With r2SCAN ΔSCF on r2SCAN+rVV10 geometries, we obtain for an N atom (in C7H18NSi, which has no bond to the surface; bonded to H, 2 C and Si; donating an H bond to O) of reacted trimethyl(pyrrolidino)silane (turned into C7H18NSi (with H from the slab, with no bond to the surface)) on (111) surface of TiN with a full oxygen overlayer where the next nitrogen layer would lie and hydrogen on every third oxygen atom (adsorbed at an areal density of 1.08/nm²) (remark: its lab check passed, but had no case like this; an idealized termination; other products may be lower) an initial-state contribution to the substrate-referenced nitrogen 1s binding-energy shift of 2.46 eV.